Computed values

Nb6NiAu [Pm-3, #200]
functional: DFT (PBEsol)
bulk modulus B0: 199 GPa

Rb2CdSi [Cmcm, #63]
functional: HSE06 hybrid DFT
ΔEf: 0.02 eV/atom